r²SCAN with HSE06 band edges + a polaron self-interaction correction predicts that substitutional scandium on the hafnium site (ScHf) in hafnon (HfSiO$_4$) (remark: less sure for a partly filled d or f shell; the host's gap may be too narrow; this method missed its lab check) has a transition level above valence band (0/-1) of 0.93 eV and a transition level below conduction band (0/-1) of 6.32 eV.

HISS gives substitutional strontium on the gallium site (SrGa) in β-Ga$_2$O$_3$ (on the Ga site with 6 O neighbours at a mean 2.00 Å, net spin 1 μB at charge +2 and 2 μB at charge +1) (remark: the same atoms are lower as another defect; the spin is unsure; may be a broken-symmetry spin state; this method missed its lab check) a transition level above valence band (+2/+1) of 0.69 eV and a transition level below conduction band (+2/+1) of 4.70 eV.